Rh(Me-amd)(CO)2* -> Rh(CH3NC(CH3)NCH2)(CO)2* + H* on Rh(111) with 7.6×10¹⁴ CO cm⁻² preadsorbed, 1.57 nm² cell, Me-amd: N,N'-dimethylacetamidinate | RPBE//rev-vdW-DF2 (remark: any barrier to entering the layer is left out; the top lies below the separated reactants or products) | transition-state energy relative to the gas-phase reactant 1.25 eV
reaction Ru(C2H5)Cp(CO)2* → Ru(cyclo[CCHCHCHCH])(C2H5)(CO)2* + H* on Ru(10-15) precovered with 11.8 H per nm², periodic surface cell of 1.69 square nanometres | RPBE//rev-vdW-DF2 (remark: only an estimate, as no saddle converged) | transition-state energy relative to the gas-phase reactant 1.40 eV
NH3* dissociation to NH2* and H* on the PhEt-covered Mo(321) surface (1.2 PhEt/nm²), 1.67 nm² cell, PhEt: ethylbenzene | RPBE//rev-vdW-DF2 (remark: any barrier to entering the layer is left out) | transition-state energy relative to the gas-phase reactant 0.21 eV
reaction Ir(CH2CHCHCH2)(Cp)* → Ir(CH2CHCHCH)(Cp)* + H* on Ir(100) | RPBE//rev-vdW-DF2 | transition-state energy relative to the gas-phase reactant 0.97 eV